DFT results

CdHgSe2 (P-4m2), 2 + 2 superlattice
functional: CHGNet 0.3.0 (machine-learned potential)
V/N: 30 Å3/atom

tetragonal Bi₂NiRhSr (P4/nmm, #129)
functional: AM05
density of states within about 0.4 eV of the Fermi energy: 0.676 states/eV per atom

VMo2 (P-3m1)
functional: OFR2
remark: doubtful: it includes the strain energy of another functional's geometry
formation energy from the elements: -0.1 eV/atom

Heusler Co₂FeGe
functional: HSE06
bulk modulus K: 197 GPa

monoclinic Ga₂Al₂WCrTi₄ (Pm, #6), superlattice period 4 + 4
functional: r2SCAN
remark: doubtful: differences from other cells or methods may come from unequal k-meshes, smearings or other settings
largest single-site spin moment (m_max): 3.579 μB

FeCoPt2Ni2 (P-6m2), 1 + 1 superlattice
functional: EAM (force field)
Hill-averaged shear modulus GH: 63.17 GPa
polycrystalline Young's modulus (Hill): 173.4 GPa
elastic constant C11: 358.5 GPa
elastic constant C12: 194.8 GPa
elastic constant C13: 140.3 GPa
elastic constant C33: 376.7 GPa

LiHg2InSe2S2 (P-4), 2 + 2 superlattice
functional: MACE-MPA-0 (machine-learned potential)
V/N: 27 Å3/atom

orthorhombic ordered Sc₀.₅Ga₀.₅N (Pmc2₁, #26)
functional: r2SCAN
calculated electronic band gap: 2.8 eV

Ca2LaScCu2Se6 (P-1), 2 + 2 superlattice
functional: PET-OMat-S (machine-learned potential)
formation energy from the elements: -1.5 eV/atom

ferrous chloride, atomically thin sheet
functional: rev-vdW-DF2
formation energy from the elements: -0.8 eV/atom

La4GePTe2 (Cmmm)
functional: PET-MAD-S 1.6 (machine-learned potential)
formation energy from the elements: -1.6 eV/atom

ordered Sn₀.₅Ge₀.₅Te, atomically thin sheet, double layer, interlayer rotation 180°, Sn at the Ge top site
functional: rSCAN
remark: doubtful
WF: 4.9 eV